At the DFT-PBEsol level, kesterite-type Cu2ZnSiSe4 shows an incompressibility of 74 GPa.
According to PET-OMAD-S (machine-learned potential), GeSnO3 (space group Pm-3m) has a volume of 13 Å3/atom.
According to optB88-vdW, tetragonal B2Te5 (space group I4/m) has a hole effective mass m_h* harmonically averaged over directions of 0.301 mₑ.
According to PBE+D3(BJ), cubic Mg3ZnO4 (space group P-43m) has a volume of 12 Å3/atom.